Simulation summary

[derived from a search for surface states (r2SCAN)] GaTa₃O₉ (C2/c): share of the crystal's semilocal gap that the face keeps = 89 %
[HSE06+D3] Y2MoTe3O12 (Pnma): calculated least direct gap = 4.19 eV, calculated band gap with spin-orbit coupling = 4.19 eV, density = 5.74 g/cm³, energy above competing phases = -26 meV/atom
[PBE0] CaZr(BO₃)₂ (R3̄): volume = 11 Å³/atom
[DFT (r2SCAN)] MnSi₂ (P4/mmm), (100) slab: work function = 4.2 eV